Simulation summary

At the r2SCAN meta-GGA level, ZnAuCuHf (space group F-43m, No. 216) shows an elastic constant (C11) of 161 GPa, an elastic constant (C12) of 144 GPa and an elastic constant (C44) of 53.7 GPa.